DFT results

lithium potassium sulphate (KLiSO$_{4}$) (F-43m) by HSE06 => ΔH$_{f}$ -2.02 eV atom⁻¹